[r²SCAN+D3(BJ)] SrGa2H6 (R3m), constrained to the RaGa2H6 lattice: lowest optical-branch frequency at the BZ center (negative for an imaginary mode) = -468.4 cm⁻¹
[GGA-PBEsol] KLiMgS2 (I-4m2): lowest optical-branch frequency at the BZ center (negative for an imaginary mode) = 63.05 cm⁻¹, mean high-frequency relative permittivity = 3.836, mean long-wavelength refractive index = 1.958, birefringence Δn (n_e − n_o) = -0.079
[MACE-MPA-0 (machine-learned potential)] Ru7Co (Fm-3m): lowest optical-branch frequency at the BZ center (negative for an imaginary mode) = 80.47 cm⁻¹
[HSE] In3Sn2 (P-3m1): lowest optical-branch frequency at the BZ center (negative for an imaginary mode) = 40.23 cm⁻¹
[GGA-PBEsol] BaSrCuAs2 (Cmc21): lowest optical-branch frequency at the BZ center (negative for an imaginary mode) = 52.60 cm⁻¹
[GGA-PBEsol] Ti2IrAl3 (R-3m): lowest optical-branch frequency at the BZ center (negative for an imaginary mode) = 95.33 cm⁻¹
[rVV10] SnPtS2Te2 (P2/m), uniaxial strain ∥ [100]: -2.4% (remark: doubtful: it relaxed to a cell whose proportions differ from the given one's by over 8%): lowest optical-branch frequency at the BZ center (negative for an imaginary mode) = 68.97 cm⁻¹
[DFT-LDA] HfGeO4 (Cmmm): lowest optical-branch frequency at the BZ center (negative for an imaginary mode) = 124.7 cm⁻¹, mean high-frequency relative permittivity = 4.608, mean long-wavelength refractive index = 2.147
[vdW-DF3-opt2] BaInAl (I4/mmm): lowest optical-branch frequency at the BZ center (negative for an imaginary mode) = 58.19 cm⁻¹
[GFN1-xTB (tight binding)] Cu8Ga (I4/mmm): lowest optical-branch frequency at the BZ center (negative for an imaginary mode) = 20.77 cm⁻¹
[GGA-PBEsol] Mg2InN (R-3m): lowest optical-branch frequency at the BZ center (negative for an imaginary mode) = 44.87 cm⁻¹
[r²SCAN+D3(BJ)] SrThF6 (Fm-3m): lowest optical-branch frequency at the BZ center (negative for an imaginary mode) = 14.56 cm⁻¹, mean high-frequency relative permittivity = 1.799, mean long-wavelength refractive index = 1.341, birefringence Δn (n_e − n_o) = 0.000
[PET-OMat-S (machine-learned potential)] LaTaO4 (I41/a), +3.6% biaxial strain in the (001) plane: lowest optical-branch frequency at the BZ center (negative for an imaginary mode) = 82.21 cm⁻¹
[GGA-PBEsol] BaSrCa2Sn2 (Pmn21): lowest optical-branch frequency at the BZ center (negative for an imaginary mode) = 57.03 cm⁻¹
[vdW-DF2] BaNi3Ag2 (P6/mmm), constrained to the BaPt3Ag2 lattice (remark: doubtful): lowest optical-branch frequency at the BZ center (negative for an imaginary mode) = -97.61 cm⁻¹
[SevenNet-0 (machine-learned potential)] CaAu2P4 (I4/mmm) (remark: doubtful: it relaxed to a cell whose proportions differ from the given one's by over 8%): lowest optical-branch frequency at the BZ center (negative for an imaginary mode) = -71.19 cm⁻¹
[HSEsol] PtNiGeSi (Pmm2), under an applied pressure of 2.5 GPa: lowest optical-branch frequency at the BZ center (negative for an imaginary mode) = 135.9 cm⁻¹
[PET-OMat-S (machine-learned potential)] ZrTiO4 (Pc), constrained to the HfZrO4 lattice: lowest optical-branch frequency at the BZ center (negative for an imaginary mode) = 84.48 cm⁻¹
[PET-MAD-S 1.6 (machine-learned potential)] WMo2 (P-1), +1.5% biaxial strain in the (010) plane: lowest optical-branch frequency at the BZ center (negative for an imaginary mode) = 98.65 cm⁻¹
[r²SCAN] Be2Zn2TeS3 (Cm): lowest optical-branch frequency at the BZ center (negative for an imaginary mode) = 74.38 cm⁻¹
[r²SCAN+D3(BJ)] N2Te3O2 (C2/c): lowest optical-branch frequency at the BZ center (negative for an imaginary mode) = 31.08 cm⁻¹
[PET-OMAD-S (machine-learned potential)] Cd3Zn3S5Se (P3m1): lowest optical-branch frequency at the BZ center (negative for an imaginary mode) = 28.47 cm⁻¹, directionally averaged lattice thermal conductivity κ_L at 300 K = 7.472 W/m·K, κ_ph(300 K) perpendicular to the c axis = 7.921 W/m·K, lattice thermal conductivity κ_L along c at 300 K = 6.574 W/m·K, mean κ_lat of the monoisotopic crystal at T = 300 K = 7.769 W/m·K
[Hartree-Fock] Al2In3Ga3N8 (P3m1): lowest optical-branch frequency at the BZ center (negative for an imaginary mode) = 56.12 cm⁻¹
[GGA-PBEsol] Cu2HgTiS4 (I-42m): lowest optical-branch frequency at the BZ center (negative for an imaginary mode) = 42.50 cm⁻¹